Computed values

BaSrGaAl (Amm2)
functional: r²SCAN
number of 5p electrons per barium atom in filled states: 6.0
occupied Ba 5p band center relative to the Fermi level: -13.97 eV
number of 4s electrons per gallium atom in filled states: 1.4
occupied Ga 4s band center relative to the Fermi level: -5.90 eV
number of 4p electrons per gallium atom in filled states: 3.0
occupied Ga 4p band center relative to the Fermi level: -1.43 eV

BaPuF₆ (R-3m)
functional: r2SCAN+U
number of 2p electrons per fluorine atom in filled states: 5.6
band center ε_2p − E_VBM of occupied F states: -2.95 eV

Sr₂RhPaO₆ (Fm-3m)
functional: r²SCAN
number of 2p electrons per oxygen atom in filled states: 4.9
band center ε_2p − E_VBM of occupied O states: -3.86 eV

Y₇PdS₅ (Cmcm)
functional: r²SCAN
number of 4d electrons per yttrium atom in filled states: 2.1
number of 4d electrons per palladium atom in filled states: 9.2
occupied Pd 4d band center relative to the Fermi level: -3.30 eV
number of 3p electrons per sulfur atom in filled states: 4.6
occupied S 3p band center relative to the Fermi level: -5.44 eV